CH on CsCl-type RuSi(110) terminated by both Ru and Si | r2SCAN+rVV10//rev-vdW-DF2 (remark: the same calculation in rev-vdW-DF2 missed its lab check) | formation energy (reference species: CH4(g), H2(g)) 1.69 eV
interstitial Cl in amorphous In-Ga-Zn oxide (In:Ga:Zn = 4:1:1), at a site where it rests at charge -1 as a chloride ion, with Cl bonded to In at 2.61 Å, In at 2.65 Å, In at 2.91 Å, In at 2.92 Å, Fermi level at the conduction band minimum, against ½Cl2 | HSE06 (relaxed in HSE06) (remark: a learned potential made the glass; not checked against measurements; one site in one model; includes a lasting rearrangement of the glass) | ΔEf (charge -1) -0.11 eV
oxygen interstitial (O_i) in amorphous In2O3, at a site where it rests at charge 0 as a peroxide ion, with O bonded to In at 2.13 Å, and O bonded to In at 2.11 Å, In at 2.17 Å, Fermi level at the conduction band minimum, against ½O2 | hybrid DFT (HSE06) (remark: a learned potential made the glass; not checked against measurements, and a related check on crystals missed; one site in one model; includes a lasting rearrangement of the glass) | ΔEf (charge -2) -0.04 eV
fluorine incorporated in place of oxygen in an amorphous oxide of In, Ga and Zn in the atomic ratio 4:2:3, host O site with Ga/Zn/Zn/In neighbours originally at 1.82/1.97/2.02/2.26 Å, EF at CB minimum, w.r.t. ½F2 and ½O2 | DFT (r2SCAN) (remark: a learned potential made the glass; not checked against measurements; one site in one model) | ΔEf (charge +1) -1.00 eV
atomic oxygen adsorbed on molybdenum (321) with silicon preadsorbed at 16.2 atoms/nm², periodic surface cell of 1.11 square nanometres | RPBE//rev-vdW-DF2 (remark: the same calculation in rev-vdW-DF2 missed its lab check on clean surfaces) | formation energy (reference species: H2O(g), H2(g)) -0.74 eV | change in adsorption energy relative to the clean surface (positive = weaker binding) 0.69 eV
Ir(C2H5)Cl2 adsorbed on Ir(111) | RPBE//rev-vdW-DF2 (remark: the same calculation in rev-vdW-DF2 missed its lab check; some starts fell apart, so it may be short-lived) | formation energy w.r.t. Ir(s) + CH4(g) + HCl(g) + H2(g) 1.70 eV
CH3CCHCCH on Co/Si-terminated CoSi(100) | optB88-vdW//rev-vdW-DF2 (remark: the same calculation in rev-vdW-DF2 missed its lab check) | formation energy (reference species: CH4(g), H2(g)) 4.71 eV
atomic H adsorbed on Ru(0001) precovered with 3.9 CN per nm², 1.02 nm² cell | rev-vdW-DF2 (remark: this method missed its lab check on clean surfaces) | formation energy E_f with respect to gaseous H2 -0.48 eV | change in adsorption energy relative to the clean surface (positive = weaker binding) 0.14 eV
H interstitial near the Al2O3/GaN(0001) interface, 3.7 Å into the amorphous Al2O3 from interface 1, the Ga face, (0001), of GaN against Al2O3, bonded to 1 O at charge +1, bonded to 1 Al at charge -1, Fermi level at the VBM of GaN, against H2 molecules | HISS (remark: one site in one model; not checked against measurements) | ΔEf, charge state 0 2.49 eV | ΔEf, charge state -1 3.88 eV
Ir(C2H4)Cp adsorbed on Al/Ir-terminated IrAl(110) | r2SCAN+rVV10//rev-vdW-DF2 (remark: the same calculation in rev-vdW-DF2 missed its lab check) | reaction energy of formation from solid iridium, gaseous CH4 and gaseous H2 7.42 eV
interstitial Cl in amorphous In-Ga-Zn oxide (In:Ga:Zn = 1:2:1), at a site where it rests at charge -1 as a chloride ion, with Cl bonded to Zn at 2.28 Å, In at 2.94 Å, Fermi level at the conduction band minimum, against ½Cl2 | DD-PBE0 (remark: a learned potential made the glass; not checked against measurements; one site in one model; includes a lasting rearrangement of the glass) | ΔEf (charge -1) -1.44 eV
one added water molecule (whole or as two hydroxyls) in amorphous In-Zn oxide (In:Zn = 1:1), at a site beside a void where it rests at charge 0 as two hydroxyls, with O bonded to Zn at 1.96 Å, In at 2.11 Å, and O bonded to In at 2.22 Å, In at 2.23 Å, In at 2.55 Å, Fermi level at the conduction band minimum, against water vapour | hybrid DFT (HSE06) (remark: a learned potential made the glass; not checked against measurements, and a related check on crystals missed; without dispersion; one site in one model) | ΔEf (charge 0) -0.96 eV
HCO adsorbed on Al-terminated θ-CuAl2(001) | rev-vdW-DF2 (remark: this method missed its lab check) | formation energy taking CH4(g), H2O(g) and H2(g) as reference states 0.56 eV
CHCC(ads) on nitrogen-terminated ε-TaN(10-11) | rev-vdW-DF2 (remark: this method missed its lab check) | formation energy (reference species: CH4(g), H2(g)) 3.39 eV
CH2CCC adsorbate on the Ni/Si-terminated NiSi(111) slab with a pre-existing Si adlayer of 13.0 atoms nm⁻², periodic surface cell of 1.16 square nanometres | rev-vdW-DF2 (remark: this method missed its lab check on clean surfaces; the surface itself rearranges) | formation energy (reference species: CH4(g), H2(g)) 6.08 eV | change in adsorption energy relative to the clean surface (positive = weaker binding) 1.13 eV
SiH2CH3 on Si-terminated TaSi2(10-12) | optB88-vdW//rev-vdW-DF2 (remark: the same calculation in rev-vdW-DF2 missed its lab check) | formation energy taking CH4(g), SiH4(g) and H2(g) as reference states -0.62 eV
CH3CCHC* on Ni(111) | RPBE//rev-vdW-DF2 (remark: the same calculation in rev-vdW-DF2 missed its lab check) | formation energy (reference species: CH4(g), H2(g)) 5.63 eV
interstitial O near the a-Al2O3/a-InGaZn4O7 interface, 1.4 Å into the amorphous Al2O3 from interface 2, bonded to 2 Al + 1 In at charge +1, bonded to 2 Al + 1 In at charge -2, Fermi level at the VBM of amorphous InGaZn4O7, against O2 molecules | HISS (remark: one site in one model; the defect moves or rebonds away from this site; its depth differs with its charge; not checked against measurements) | ΔEf, charge state -1 3.54 eV | ΔEf, charge state -2 5.12 eV
AlI2 on Al-terminated Al3Ta(110) | optB88-vdW//rev-vdW-DF2 (remark: the same calculation in rev-vdW-DF2 missed its lab check) | reaction energy of formation from solid aluminum, gaseous HI and gaseous H2 -3.48 eV
one N atom replacing one O atom in amorphous In-Zn oxide (In:Zn atomic ratio 1:3), O site, host d(O–Zn) = 1.98, 2.03, 2.04 Å and d(O–In) = 2.06 Å, EF = E_CBM, μ = ½E(N2) and ½E(O2) | HISS (remark: a learned potential made the glass; not checked against measurements, and a related check on crystals missed; a single hole may be bound too weakly; one site in one model) | ΔEf (charge 0) 5.02 eV
O_i in low-density a-InGaZnO4 (ρ = 5.53 g/cm³), at a site where it rests at charge 0 as a peroxide ion, with O bonded to In at 2.29 Å, In at 2.29 Å, and O bonded to In at 2.12 Å, In at 2.22 Å, In at 2.31 Å, Fermi level at the conduction band minimum, against ½O2 | hybrid DFT (HSE06) (remark: a learned potential made the glass; not checked against measurements, and a related check on crystals missed; a single hole may be bound too weakly; one site in one model) | ΔEf (charge -1) 0.24 eV
Al(CH3)3F on Al-terminated Al3Ti(110) | r2SCAN+rVV10//rev-vdW-DF2 (remark: the same calculation in rev-vdW-DF2 missed its lab check) | formation energy w.r.t. Al(s) + CH4(g) + HF(g) + H2(g) -0.50 eV
interstitial Cl in amorphous In-Ga-Zn-O with an In:Ga:Zn atomic ratio of 5:1:3, where at net charge -1 it sits as a chloride ion forming 2.71 Å, 2.76 Å and 2.85 Å Cl–In bonds, electron chemical potential at the CBM, referred to (1/2)Cl2 | DFT (r2SCAN) (remark: a learned potential made the glass; not checked against measurements; one site in one model) | ΔEf (charge -1) -1.08 eV
interstitial O2 in a-InGaZnO with In:Ga:Zn = 2:1:3, mean over positions adjacent to cavities, electron chemical potential at the CBM, measured from O2 gas | HSE06 (relaxed in HSE06) (remark: a learned potential made the glass; not checked against measurements, and a related check on crystals missed; without dispersion) | ΔEf (charge 0) 1.64 eV | ΔEf (charge -1) 0.89 eV | ΔEf (charge -2) 0.22 eV
V_O near the Al2O3/4H-SiC(0001) interface, 4.8 Å into the amorphous Al2O3 from interface 1, the Si face, (0001), of 4H-SiC against Al2O3, at a site bonded to 4 Al, Fermi level at the VBM of 4H-SiC, against O2 molecules | hybrid DFT (HSE06) (remark: one site in one model; not checked against measurements) | ΔEf, charge state +1 5.18 eV | ΔEf, charge state 0 6.61 eV
cyclo[CCCHCHCHCHCHCH] adsorbed on Si-terminated IrSi(011) (axes b < a < c) | r2SCAN+rVV10//rev-vdW-DF2 (remark: the same calculation in rev-vdW-DF2 missed its lab check) | formation energy (reference species: CH4(g), H2(g)) 10.63 eV
interstitial H in the Si2N2O/Si(001) interface region, 4.5 Å into the amorphous Si2N2O from interface 2, bonded to 1 N at charge +1, bonded to 2 Si at charge -1, Fermi level at the VBM of Si, against H2 molecules | HISS (remark: one site in one model; its depth differs with its charge; not checked against measurements) | ΔEf, charge state +1 -1.57 eV
CHCHC on Si-terminated HfSi(210) (b < c < a setting) | r2SCAN+rVV10//rev-vdW-DF2 (remark: the same calculation in rev-vdW-DF2 missed its lab check) | formation energy (reference species: CH4(g), H2(g)) 3.67 eV
N on O's site in amorphous Ga2O3, at an O site originally bonded to Ga at 1.86 Å, Ga at 1.89 Å, Ga at 1.96 Å, Fermi level at the conduction band minimum, against ½N2 and ½O2 | DFT (r2SCAN) (remark: a learned potential made the glass; not checked against measurements, and a related check on crystals missed; a single hole may be bound too weakly; one site in one model) | ΔEf (charge 0) 4.46 eV
CH3CH(CH3)NC(CH3)NC(CH)CH3 on Al/Ni-terminated NiAl(110) | rev-vdW-DF2 (remark: this method missed its lab check) | formation energy taking CH4(g), NH3(g) and H2(g) as reference states 6.53 eV
SiCl3 adsorbed on Cu(111) | optB88-vdW//rev-vdW-DF2 (remark: the same calculation in rev-vdW-DF2 missed its lab check) | formation energy taking HCl(g), SiH4(g) and H2(g) as reference states -3.25 eV
CN* on Rh(111) | RPBE//rev-vdW-DF2 (remark: the same calculation in rev-vdW-DF2 missed its lab check) | formation energy taking CH4(g), NH3(g) and H2(g) as reference states 2.83 eV